Calculated properties

r²SCAN gives Ga2Sc2Mg (P4/mbm) a DOS within ~0.2 eV of EF of 0.627 states/eV per atom.

LDA predicts that AlInNSb (Cm) (remark: doubtful) has a DOS within ~0.2 eV of EF of 0.231 states/eV per atom.

r²SCAN gives RuNbO4 (Cmmm) (under biaxial strain of +1% in the (010) plane, other dimensions fixed) (remark: doubtful: the average over energy may be far from the value at the Fermi level itself, and can even change the other way) a DOS within ~0.2 eV of EF of 0.592 states/eV per atom.

PBE gives Cr2WMoN4 (Pmm2) a DOS within ~0.2 eV of EF of 0.551 states/eV per atom, a degree of spin polarisation around EF of 31.86 % and a largest on-site spin moment of 1.477 μB.